[DFT (PBE)] Ga2PSb in R3m (remark: doubtful): density of states N(E) averaged over approximately EF ± 0.2 eV = 0.045 states/eV per atom
[DFT (PBEsol)] B20 MnGe, under biaxial strain of -1.5% in the (001) plane (remark: doubtful): density of states N(E) averaged over approximately EF ± 0.2 eV = 0.780 states/eV per atom
[optB88-vdW] ZrRu3C in Pm-3m, +4.5% shear strain between [001] and [110]: density of states N(E) averaged over approximately EF ± 0.2 eV = 0.330 states/eV per atom, elastic strain energy = 11.55 meV atom⁻¹, τ = 5.948 GPa
[PBEsol+SOC] LiIn in R-3m: density of states N(E) averaged over approximately EF ± 0.2 eV = 0.470 states/eV per atom, energy per atom referenced to the Fd-3m structure = 108.1 meV atom⁻¹
[r2SCAN meta-GGA] Rh, P = 6 GPa: density of states N(E) averaged over approximately EF ± 0.2 eV = 1.165 states/eV per atom, average band velocity magnitude at EF = 6.719 10⁵ m/s
[AM05] Ag2Cu3NiSn2 in Pm, (001) in-plane biaxial strain of -3.6%, no out-of-plane cell relaxation: density of states N(E) averaged over approximately EF ± 0.2 eV = 0.320 states/eV per atom
[PBE+SOC] Co2P in Fm-3m: density of states N(E) averaged over approximately EF ± 0.2 eV = 0.547 states/eV per atom, average band velocity magnitude at EF = 4.692 10⁵ m/s
[r2SCAN meta-GGA] ZrTiN2 in R-3m: density of states N(E) averaged over approximately EF ± 0.2 eV = 0.393 states/eV per atom, average band velocity magnitude at EF = 6.746 10⁵ m/s, energy per atom referenced to the C2/m structure = -4.19 meV atom⁻¹